Simulation summary

According to HSEsol, BiIn (P4/nmm) ([100], [001] shear strain component = +0.75%) (remark: without LO-TO splitting) has a highest phonon wavenumber at q = 0 (without LO–TO splitting) of 132 cm^-1.
At the PET-OMat-S (machine-learned potential) level, Re2As3P5 (P1) (remark: without LO-TO splitting) shows a highest phonon wavenumber at q = 0 (without LO–TO splitting) of 448 cm^-1.